Simulation summary

PBE+D3(BJ) gives 1T-SnSe2 (P-3m1) an energy of formation of -0.4 eV/atom. Experiment gives it a formation enthalpy of -124.7 kJ/mol, or -0.4308 eV/atom (298 K). DFT-PBE gives the (100) surface of CaNiGeH (P4/nmm) (5.9 Å film) a density of states within about 0.2 eV of the Fermi level of 0.220 states/eV per atom. DFT-r2SCAN predicts that the (100) facet of Sn2SSe (Pmn2_1) (4.1-Å-thick slab) (remark: doubtful: it includes the strain energy of another functional's geometry) has a surface energy of 0.2 J/m2. rSCAN predicts that TiHfZr2Ba4O12 (I4mm) has a mean electron mass of 0.72 m_e. DFT (LDA) predicts that the neutral nitrogen interstitial (N_i) in CuAl2 (P-3m1) (copper-rich, 27 atoms/cell) (remark: doubtful: it includes the strain energy of another functional's geometry) has a defect formation energy of -0.4 eV. PET-OMat-S+D3(BJ) (machine-learned potential) gives Sn3S5Se (Cm) (remark: without LO-TO splitting) a top optical phonon of 327 cm-1. PBE+D3(BJ) gives ZrTaSe4 (C2/c) a mean distance from Zr to its 6 nearest neighbours of 2.673 Å. SevenNet-0+D3(BJ) (machine-learned potential) predicts that a neutral Ba interstitial in rock-salt BaS (Fm-3m) (32-atom cell, S-rich) has a defect formation energy of 6.6 eV. PBE+D3(BJ) gives a 2D sheet of niobium oxide diiodide (C2) (number of layers: 1) a calculated smallest direct gap of 0.864 eV. DFT (LDA) gives alpha2-trititanium aluminide (ε_biaxial = -2.25%, strain plane (0001)) a calculated gap between filled and empty levels of 0.000 eV. revPBE+D3(BJ) gives the (11-20) surface of AlBAs2 (R3m) (5.6 Å film) (remark: doubtful: it includes the strain energy of another functional's geometry) a surface energy of 1.1 J/m2. DFT-PBEsol predicts that a neutral vacancy on the fluorine sublattice (VF) (site 4 of 4) in Ni3MnF8 (P2/m) (24-atom host supercell, chemical potentials taken from the elemental phases) has a defect formation energy of 4.3 eV.